Simulation summary

gaseous MoHCl4 by ωB97X-D3(BJ) -> molecular dipole moment 0.03 D
a 6-atom Sb cluster on bare monoclinic HfO2(-111), lowest form found, unreacted with the surface by DFT (PBEsol) (remark: the same calculation in r2SCAN+rVV10 missed its lab check; a larger cell may hold a lower, longer shape) -> energy gain per atom on clustering of isolated adatoms (positive if clustering is favorable) 1.52 eV, adatom detachment energy (one atom, final state an isolated adatom) 2.19 eV, binding energy per atom relative to free atoms (positive = bound) 2.79 eV, ΔE of fission into supported clusters of size 4 and 2 1.04 eV, ΔE of fission into supported clusters of size 3 and 3 1.14 eV
N₂ interstitial in amorphous InGaZnO₄ with a low mass density of 4.75 g cm⁻³, charge state 0, molecular N₂, neither N atom bonded to a metal by r2SCAN meta-GGA (remark: a learned potential made the glass) -> nitrogen–nitrogen bond length 1.092 angstrom, highest harmonic LVM wavenumber of the defect in a rigid host 2434 cm-1, avg. Bader charge per atom of that N 0.01 e
tetragonal O₃PbTi, F_O, Wyckoff 1b site, 1-fold coordinated by Ti, mean neighbour distance 1.76 Å by HSE06 hybrid DFT (remark: this method missed its lab check on levels) -> full width at half maximum of the emission band at 300 K for hole capture at charge 0 0.71 eV
free-standing (110)-cut slab of CaF₂-type CeO₂ (Fm-3m) containing 8 cation planes, adsorbate: O as peroxide, atoms added per face per cell: 2, cell area: 42 Å² by r²SCAN+rVV10 (remark: not checked against measurements) -> distance between cation planes 1 and 2, counting inward from the surface (average of top and bottom faces) 1.822 angstrom, distance between cation planes 2 and 3, counting inward from the surface (average of top and bottom faces) 1.963 angstrom, distance between cation planes 3 and 4, counting inward from the surface (average of top and bottom faces) 1.904 angstrom, distance between cation planes 4 and 5, counting inward from the surface (average of top and bottom faces) 1.930 angstrom
β-N₄Si₃, Rh_Si, lowest-energy configuration for each charge state by HSE06 hybrid DFT (remark: the supercell may bias an open shell's anisotropy; a doubtful electronic state; not checked against measurements) -> thermodynamic transition level ε(+1/0) relative to the valence band maximum at a hydrostatic volumetric strain of -1.5% 1.117 eV, thermodynamic transition level ε(+1/0) relative to the valence band maximum at a hydrostatic volumetric strain of +1.5% 1.097 eV, CTL (+1/0) referenced to the valence band edge, +2% in-plane biaxial strain on (001) 1.031 eV, Fermi level above EV at which the stable charge state changes between +1 and 0, for the lowest-energy defect orientation at -1% strain under uniaxial stress along [100] 1.092 eV, Fermi level above EV at which the stable charge state changes between +1 and 0, for the lowest-energy defect orientation at +1% strain under uniaxial stress along [100] 1.026 eV
Pt in Fm-3m by DFT (PBEsol) (remark: not checked against measurements) -> bulk Sharvin conductance per unit area in the [111] direction at 300 K 2.11 ×10¹⁵ S/m²
H₃PO₄-mediated aqueous Si–N bond hydrolysis in the Si(OSiH₃)₂(OH)-NHSiH₃ cluster model of SiO_xN_y, associative pathway, 3 additional explicit waters, etchant concentration 1 mol/L by ωB97M-V/SMD//B3LYP-D4 (remark: this method missed its lab check; ωB97M-V's Si-N barriers are far below those from measured etch rates) -> effective activation Gibbs energy at 25 °C (maximum rise above the lowest preceding minimum, reactants included) 58.1 kJ mol⁻¹, common logarithm of the transition-state theory (TST) rate per bond per second in 1 molar etchant at 25 °C 2.6, Eyring log(k2/M⁻¹ s⁻¹) per bond at 25 °C and infinite dilution 2.6